Simulation summary

According to PET-OMAD-S (machine-learned potential), Ti2HfC (P6_3/mmc, #194) has a K0 of 121 GPa.

According to PET-MAD-S 1.6 (machine-learned potential), NbW2Mo (Fm-3m) has a K0 of 189 GPa.

According to DFT-HSE06, YGaO2S (P4mm) has a K0 of 117 GPa.

At the PET-MAD-S 1.6 (machine-learned potential) level, Cs2RbK3TeS2Se3 (P1, #1) shows a K0 of 15 GPa.

According to PET-OMAD-S (machine-learned potential), MgAl2B6 (R-3m) has a K0 of 161 GPa.

At the DFT-PBEsol level, NbWGeC3 (P3m1, #156) shows a K0 of 211 GPa.

At the PET-OMat-S (machine-learned potential) level, BaCaAgAuBi2 (C2/m, #12) shows a K0 of 38 GPa.

According to DFT-PBEsol, Cd2AgZn (Pm, #6) has a K0 of 82 GPa.